When Mn substituting for Li (6-fold site) in Li4NCl in C2/m (under -1.5% of biaxial strain in the (10-10) plane (on the ordered crystal's own axes), 1 in 16) is calculated with PBEsol, the unit-cell edge length a is 6.323 Å, the lattice parameter b is 3.558 Å, the lattice parameter c is 6.775 Å, the mean dopant–neighbour distance over the 6 closest atoms is 2.149 Å and the ΔV_atom/V_atom is 0.336 %.

We ran r2SCAN on an Au(Co) center (site 5 of 5) in Co5Cu5Ru2 in P3m1 (doped with 6.67% gold) and found that its unit-cell edge length a is 2.573 Å, its lattice parameter c is 24.91 Å, its mean dopant–neighbour distance over the 12 closest atoms is 2.594 Å and its ΔV_atom/V_atom is 1.762 %.

We ran r2SCAN on an As(Te) center (site 1 of 4) in a sheet of SSb2Te2 (substitution level 1/8) and found that its unit-cell edge length a is 4.135 Å, its lattice parameter b is 7.170 Å, its height difference Δz between the highest and lowest atoms is 7.519 Å, its mean dopant–neighbour distance over the 3 closest atoms is 2.718 Å and its relative change in area per atom is -3.188 %.

We ran r2SCAN on a Cd(Si) center (site 1 of 8) in 24R-CSi (doped with 12.5% cadmium) and found that its unit-cell edge length a is 3.085 Å, its lattice parameter c is 63.71 Å, its mean dopant–neighbour distance over the 4 closest atoms is 2.276 Å and its ΔV_atom/V_atom is 5.897 %.

We ran r²SCAN+D3(BJ) on a P(Se) center (next to 6 Bi) in Bi5SbSe2Te7 in P1 (substitution level 1/4) and found that its unit-cell edge length a is 4.272 Å, its lattice parameter b is 11.39 Å, its lattice parameter c is 11.50 Å, its mean dopant–neighbour distance over the 6 closest atoms is 2.977 Å and its ΔV_atom/V_atom is -1.590 %.

We ran r2SCAN on Pd3Au12In in P4/mmm and found that its unit-cell edge length a is 4.102 Å and its lattice parameter c is 16.34 Å.

We ran PBEsol on a C(N) center (site 4 of 8) in Cr2HfN4Zr in R3m (doped with 4.17% carbon) and found that its unit-cell edge length a is 3.116 Å, its lattice parameter c is 57.19 Å, its mean dopant–neighbour distance over the 6 closest atoms is 2.081 Å and its ΔV_atom/V_atom is -0.083 %.

We ran r2SCAN on AgBaLaS3 in P21/m and found that its unit-cell edge length a is 7.407 Å, its lattice parameter b is 4.310 Å and its lattice parameter c is 9.659 Å.

When a Ca(Cd) center in sphalerite-type CdSe (substitution level 1/16) is calculated with HSE06, the unit-cell edge length a is 6.171 Å, the mean dopant–neighbour distance over the 4 closest atoms is 2.814 Å and the ΔV_atom/V_atom is 1.315 %.

We ran r2SCAN on Nb4Rh in R-3m and found that its unit-cell edge length a is 4.606 Å, its lattice parameter c is 13.92 Å, its mass per unit volume is 9.245 g/cm³, its average distance from each atom to its closest neighbor is 2.768 Å and its minimum nearest-neighbour distance is 2.756 Å.

When Cd2MgSe5Sn2 in Cm is calculated with r2SCAN, the unit-cell edge length a is 7.078 Å, the lattice parameter b is 4.087 Å and the lattice parameter c is 16.93 Å.

We ran r2SCAN on an Y(Zr) center in O3PbZr in Imma (substitution level 1/6) and found that its unit-cell edge length a is 5.889 Å, its lattice parameter b is 8.236 Å, its lattice parameter c is 5.913 Å, its mean dopant–neighbour distance over the 6 closest atoms is 2.235 Å and its ΔV_atom/V_atom is 1.325 %.

When AuSnZr6 in Pm-3 is calculated with r2SCAN, the unit-cell edge length a is 5.562 Å.

When Te3V2 in R-3c is calculated with PBEsol, the unit-cell edge length a is 6.658 Å and the lattice parameter c is 17.68 Å.

When an O(B) center (5-fold site) in B4Mg in Pnma (substitution level 1/32) is calculated with PBEsol, the unit-cell edge length a is 5.391 Å, the lattice parameter b is 4.330 Å, the lattice parameter c is 7.557 Å, the mean dopant–neighbour distance over the 5 closest atoms is 1.921 Å and the ΔV_atom/V_atom is -0.132 %.

When Ca2TaIr4Ga3 in C222 is calculated with r2SCAN, the unit-cell edge length a is 5.892 Å, the lattice parameter b is 5.894 Å and the lattice parameter c is 10.76 Å.